α-Al2O3 [R-3c], La on Al's site next to interstitial Cu, charge 0, spin 1/2, about C1 symmetry, nucleus: Al with 6 O at 1.77 to 2.11 Å, 4.08 Å from the atom with the most spin / PBEsol on HSE06 geometries (remark: this charge is never the stable one; the isotropic part lacks core polarization) / ²⁷Al isotropic hyperfine coupling constant 41.1 MHz / b(²⁷Al) = (A∥ − A_iso)/2 1.41 MHz